First-principles data

According to PBEsol, ordered PbHf0.5Ti0.5O3 (R3) has a stiffness matrix element C13 of 19.54 GPa, a stiffness matrix element C33 of 13.21 GPa, a stiffness matrix element C44 of 16.39 GPa, a ν (Hill average) of 0.238, a polycrystalline longitudinal sound velocity of 3.019 km s⁻¹ and a S-wave velocity of the polycrystalline material of 1.770 km s⁻¹.